Simulation summary

zinc-blende InP (F-43m), Ag on In's site; DD-RSH-CAM; nearest-neighbor Ag-P distance (charge state 0) 2.48 angstrom; silver displacement from the lattice site in the 0 charge state 0.02 angstrom; nearest-neighbor Ag-P distance (charge state -1) 2.47 angstrom; silver displacement from the lattice site in the -1 charge state 0.02 angstrom; nearest-neighbor Ag-P distance (charge state -2) 2.46 angstrom; silver displacement from the lattice site in the -2 charge state 0.00 angstrom